At the HSE06 ΔSCF on r2SCAN+rVV10 geometries level, a C atom (bonded to 2 H, O and C; one of 4 alike) of intact adsorbed Si(OEt)4 on dried amorphous SiO2, with strained, exposed Si and 1.4 free OH per nm² (coverage 0.69 per nm²) (remark: its lab check passed, but had no case like this; one small patch, and a learned potential made the glass; the surface is metastable, as it has a lower form; at best metastable, as a reacted form is lower) shows a core-level C 1s binding energy (from the vacuum level of the adsorbate-free surface, calibrated to one measured line) of 292.45 eV. At the PBEsol ΔSCF on r2SCAN+rVV10 geometries level, a C atom (bonded to 3 H and Al, and to Hf of the surface) of intact adsorbed AlMe3 on HfO₂ (amorphous, 6.7 surface F per nm²) (adsorbed at an areal density of 0.84/nm²) (remark: its lab check passed, but had no case like this; one small patch, and a learned potential made the glass; the surface is metastable, as it has a lower form) shows a core-level C 1s binding energy (from the vacuum level of the adsorbate-free surface, calibrated to one measured line) of 289.20 eV.